rSCAN predicts that YRh2AlGa in #42 (remark: doubtful: it includes the strain energy of another functional's geometry) has a mixing energy relative to YRh2Ga2 and YRh2Al2 in the I4/mmm structure of -7.463 meV per atom.